First-principles data

| Crystal | Space group | Case | Theory | Remark | Result |
|---|---|---|---|---|---|
| Bi7Cu4S12 | C2/m | r2SCAN structure, axes b < c < a | HSE06 + Boltzmann transport with a constant mean free path | not checked against measurements | transverse orbital magnetoresistance Δρ/ρ (averaged over three axes, with field times mean free path at 100 T nm) 1.3 %; transverse orbital magnetoresistance Δρ/ρ (averaged over three axes, with field times mean free path at 1000 T nm) 51 %; longitudinal orbital magnetoresistance Δρ/ρ (averaged over three axes, with field times mean free path at 100 T nm) 0.68 %; longitudinal orbital magnetoresistance Δρ/ρ (averaged over three axes, with field times mean free path at 1000 T nm) 15 % |
| interstitial Cd in a-SiCN:H with 39 at.% H | - | electron chemical potential at midgap | DFT (r2SCAN) | not checked against measurements; the glass is a bond-switching model; no lower charge was tried | most stable charge state 0.00 e |
| TiN(111)/orthorhombic Hf0.5Zr0.5O2/TiN(111) heterostructure with one O atom replaced by H | - | distance to the outermost electrode plane 0.9 Å, interface 1, neighbours: 3 Ti, 1 Zr, sheet density 6.3×10¹³ cm⁻² | DFT-PBEsol | one site in one model; not checked against measurements | formation energy at the electrode's Fermi level (against H2 molecules and O2 molecules) 4.66 eV |
| amorphous InGaZnO4 | - | Ga atom (bonded to 5 O at 1.88 to 1.96 Å), defect-free, quenched sample 1 | HSE06 on r²SCAN geometries | such values missed their lab check; a learned potential made the glass | quadrupole coupling C_Q of ⁷¹Ga 20.2 MHz |
| amorphous multicomponent oxide with In, Ga and Zn cations in a mole ratio of 5:1:3 | - | Zn atom (bonded to 4 O; 3.96 Å from the defect) at an O vacancy holding one H (charge -1; as H on metal; the missing O was bonded to 2 In, 1 Ga and 1 Zn; nearest metals In at 1.8 Å, In at 1.9 Å, In at 2.7 Å, In at 3.3 Å and Ga at 3.6 Å) | LAK on r²SCAN geometries | such values missed their lab check; a learned potential made the glass; it may ionize in a larger cell; metals trap two of the electrons, and in HSE06 such forms are almost never as stable as charge +1 | quadrupole coupling C_Q of ⁶⁷Zn 13.4 MHz |
| N on O's site near the interface of amorphous Al2O3 on amorphous InGaZnO4 | - | 6.5 Å into the amorphous InGaZnO4 from interface 1 | hybrid DFT (HSE06) | one site in one model; a metastable level; this method missed its lab check | transition level above valence band of amorphous InGaZnO4 (0/-1) 1.49 eV |
| alpha-quartz SiO2 | P3221 | vacancy of Si, charge -1, spin 1/2, about C1 symmetry, nucleus: Si with 4 O at 1.61 to 1.64 Å, 3.68 Å from the atom with the most spin | r²SCAN on HSE06 geometries | this charge is never the stable one; the isotropic part lacks core polarization | isotropic ²⁹Si hyperfine coupling a 1.13 MHz; axial ²⁹Si hyperfine coupling b (A∥ = a + 2b) 0.37 MHz |
| unpassivated GaN(10-10) surface | - | etch step *Ga + *NH2 + HF(g) → *Ga-F + NH3(g) (HF turning NH2 into NH3; once the site has reacted with 2 HF), 0.99 nm² surface cell | RPBE//r²SCAN+rVV10 | not checked against measurements | adsorption energy before reaction (negative if bound) -0.47 eV; reaction energy (from the separated reactants to the separated products) 1.02 eV; reaction energy (from the separated reactants to the separated products, at the best site found) -0.35 eV; reaction energy (from the separated reactants to the adsorbed products, before desorption) 0.10 eV |